Calculated properties

With DFT (r2SCAN), we obtain for Ag1 Cu8(101̄1) in R3̄, #148 (11.3 Å thick film) a density of states within about 0.2 eV of the Fermi level of 0.294 states/eV per atom. With DFT (r2SCAN), we obtain for Ge3 Se4(010) in C2/m, #12 (9.3 Å thick film) a density of states within about 0.2 eV of the Fermi level of 0.284 states/eV per atom. Calculations on Pt4Cu3 in I4/mmm with TM yield a density of states within about 0.2 eV of the Fermi level of 1.031 states/eV per atom. Calculations on Ge1 Ir1 Y2 in P2₁/m, #11 with hybrid DFT (HSE06) yield a density of states within about 0.2 eV of the Fermi level of 0.612 states/eV per atom.